Computed values

Compound & Space group & Case & Theory & Remark & Specific surface energy [J m-2] \\
\hline
monoclinic LiInGe2Se6 (11-1) surface & Cc & - & r2SCAN & - & 0.21 \\
tetragonal SmPtSi (101) surface & I41md & - & r2SCAN & - & 1.48 \\
orthorhombic ErNiSn4 (130) surface & Cmmm & spin-unpolarized & r2SCAN & - & 0.70 \\
orthorhombic Tm2Hg (111) surface & Pnma & - & r2SCAN+rVV10 & - & 1.55 \\
cubic Fe2TiIn (311) surface & Fm-3m & - & r2SCAN & perhaps lowered by a distortion & 1.43 \\
hexagonal Ti5Sn3 (11-22) surface & P63/mcm & - & r2SCAN+rVV10 & - & 1.79 \\
V6Mo & R-3 & (13-41) surface & r2SCAN & - & 2.91 \\
monoclinic In10SnS14 (101) surface & Pm & - & r2SCAN & - & 0.37 \\
monoclinic Rb2Sb3Te6 (111) surface & C2/m & - & r2SCAN+rVV10 & - & 0.25 \\
hexagonal Sr(SH)I (0001) surface & P63mc & - & r2SCAN+rVV10 & - & 0.26 \\
L10 titanium aluminide (100) surface & - & - & r2SCAN & - & 2.08 \\
Cs2ZnZrSe4 & Fddd & (011) surface & r2SCAN+rVV10 & - & 0.21 \\
monoclinic Li5YS4 (001) surface & P2/m & - & r2SCAN & - & 0.38 \\
Y2Zn2Te & P-6m2 & (11-24) surface & r2SCAN+rVV10 & - & 1.20 \\
WAs14O24 & P1 & (010) surface & r2SCAN & - & 0.08 \\
tetragonal Zr5AuIn2 (001) surface & P4/mmm & - & PBEsol & - & 1.78 \\
hexagonal SrCo2Ga3 (11-20) surface & P6/mmm & - & r2SCAN & - & 1.07 \\
orthorhombic Nb6Si5 (101) surface & Ibam & - & r2SCAN & - & 2.11 \\
triclinic Ca4MgAl2Si3O14 (1-10) surface & P1 & - & r2SCAN & perhaps lowered by a distortion & 1.14 \\
AlZr3N4 & Pm-3m & (110) surface & r2SCAN & - & 1.18 \\
cubic Cu(NH3)Cl (110) surface & I213 & - & r2SCAN+rVV10 & - & 0.20 \\
tetragonal Ti5AlSb2 (112) surface & I4/mcm & - & r2SCAN & - & 1.76 \\
NiTa2O6 & P42/mnm & (100) surface & r2SCAN+U & - & 1.34 \\
TiFe14Al & Cmmm & (011) surface & r2SCAN & - & 2.36 \\